DFT results

Within mBJ, a neutral O vacancy (next to 5 Mg and 1 Zn) in Mg3Zn2O5 in C2/m (30-atom cell) is found to have a theoretical largest E_g near the Fermi energy of 3.579 eV and a theoretical energy gap between occupied and unoccupied states of 3.579 eV.

Within GGA-PBEsol, MgCd3Zn4O8 in Cm is found to have a lattice parameter a of 11.85 angstrom, a lattice constant b of 6.705 angstrom and a c of 5.329 angstrom.

Within PBE+D3(BJ), a 2D sheet of antimony(III) selenide in Pnma (1 layer) (remark: doubtful) is found to have a harmonic mean of the directional hole effective masses of 0.523 m_0.

Within GGA-PBEsol, a (010) surface slab of InScYN3 (about 7 Å thick (on the ordered crystal's own axes)) is found to have a theoretical bandgap energy of 1.15 eV.

Within GGA-PBE, NbTaTi2O8 in C222 (remark: doubtful) is found to have a density of states within about 0.4 eV of the Fermi energy of 0.516 states/eV per atom and a spin polarization near E_F of 63.51 %.

Sr2AlIn3S8 in Pm was studied in PET-OMat-S+D3(BJ) (machine-learned potential), where its mean atomic volume equals 24.8 Å³/atom.

Within HSE06@PBE, AlGaAs2 in Cm is found to have a theoretical bandgap energy of 1.89 eV.

A neutral silicon vacancy (site 2 of 2) in NbSiC2 in P3m1 (32-atom cell, from the pure elements) was studied in GGA-PBEsol, where its E_form equals 6.07 eV.

GaAl2InO6 in R3 was studied in LDA, where its conduction-band effective mass equals 0.33 m_0.

orthorhombic perovskite strontium tin oxide (001) in Pnma (11.6 Å film) was studied in rSCAN, where its electron affinity equals 4.61 eV.

Within LAK, Al2PSb (11-20) in R3m (16.6 Å film) is found to have a theoretical bandgap energy of 0.91 eV.

Within LAK, a neutral carbon vacancy in AlZr2C MAX phase in P63/mmc (32-atom cell, from the pure elements) (remark: doubtful: it includes the strain energy of another functional's geometry) is found to have an E_form of 2.85 eV.

Within TPSS, neutral hydrogen in an interstitial position in magnesium silver antimonide in I-4m2 (under +1.2% of biaxial strain in the (001) plane, 24-atom cell, from the pure elements) (remark: doubtful: it includes the strain energy of another functional's geometry) is found to have an E_form of 1.33 eV.

Within PBE+D3(BJ), a sheet of NbWS4 in Pmma (1 layer) is found to have a mean nearest-neighbour distance of 2.422 angstrom, a separation of the outermost nuclei along the surface normal of 3.149 angstrom, a lattice parameter a of 3.243 angstrom and a lattice constant b of 5.629 angstrom.

Within PET-MAD-S 1.6 (machine-learned potential), a neutral N vacancy (next to 4 In and 2 Y) in YInN2 in P4/mmm (32-atom cell, from the pure elements) is found to have an E_form of 1.29 eV.

Within PBE+D3(BJ), neutral carbon in an interstitial position in elemental selenium in P3121 (27-atom cell) is found to have a theoretical energy gap between occupied and unoccupied states of 0.170 eV.

Within LAK, tin on the antimony site in a sheet of BiSbSeTe2 (1 in 4) (remark: doubtful) is found to have an electron affinity of 4.69 eV.

As measured, InP (F-43m) has a band gap of 1.35 eV (cubic (-43m)). Within r2SCAN0, zinc-blende InP in F-43m is found to have a theoretical bandgap energy of 2.66 eV.

Yttrium on the zirconium site in cubic Laves phase Mo2Zr (1 in 8) was studied in GGA-PBE, where its density of states within about 0.4 eV of the Fermi energy equals 0.684 states/eV per atom.

Within GGA-PBEsol, carbon on the nitrogen site (next to 4 Cr and 2 Ti) in Cr2Ti3ZrN6 in P2/m (16.7% C) is found to have a density of states within about 0.4 eV of the Fermi energy of 0.469 states/eV per atom, a spin polarization near E_F of 11.49 %, a total magnetic moment per cell of 3.723 Bohr magnetons and a maximum local spin moment of 1.964 Bohr magnetons.

Hf2SnZrSi4O16 in Immm was studied in r²SCAN, where its E_form equals -2.89 eV atom⁻¹.

Germanium on the nitrogen site (site 1 of 2) in InSc2N3 in Immm (1 in 15) was studied in PBE0+D3(BJ), where its theoretical energy gap between occupied and unoccupied states equals 1.158 eV, its total magnetic moment per cell equals 1 Bohr magnetons and its maximum local spin moment equals 0.235 Bohr magnetons.

In substituting for Al (site 1 of 2) in D022 HfAl3 in I4/mmm (1 in 27) was studied in GGA-PBE, where its lattice parameter a equals 3.961 angstrom, its c equals 8.954 angstrom, its ⟨d⟩ from the doped site to its 12 NNs equals 2.968 angstrom and its relative variation of the volume per atom equals 1.229 %.

Al2In2P3As in Cm was studied in PET-OMat-S (machine-learned potential), where its mean atomic volume equals 24.1 Å³/atom.